First-principles data

formula, space group, case, functional, remark, result
Cr3SiO8, "Pmmm, no. 47", under uniaxial strain of +1.6% in the [001] direction, PET-OMat-S (machine-learned potential), -, cell volume per atom 10 Å3/atom
W2MoSi6, "C222, no. 21", "+1.6% biaxial strain in (100), no Poisson relaxation", DFT-PBEsol, -, E_strained − E_unstrained 11.75 meV per atom; direction-averaged in-plane stress σip (positive for tension) 8.618 GPa
ordered Cd0.2Hg0.4Zn0.4S, "Imm2, no. 44", -, HSE06@PBE, -, calculated band gap Eg 1.5 eV
Mn2AuAl, "Pmmm, no. 47", biaxially strained by +0.75% in the (001) plane, DFT-PBE, -, calculated band gap Eg 0.0 eV
Ti3GeO8, P2, -, revPBE, doubtful: it includes the strain energy of another functional's geometry, formation energy from the elements -2.5 eV per atom
MnCoPtNi, Pmmm, -, MACE-MPA-0 (machine-learned potential), without LO-TO splitting, maximum zone-center phonon frequency (no LO-TO splitting) 245 cm^-1
Ge5Si7, "P3m1, no. 156", -, HSEsol, -, "calculated direct gap Eg,dir 0.957 eV"
ordered Pb4CdS2.5Te2.5, "Cm, no. 8", under uniaxial strain of -2% in the [100] direction, DFT-PBE, doubtful, hole eff. mass (directional harmonic avg.) 0.564 m₀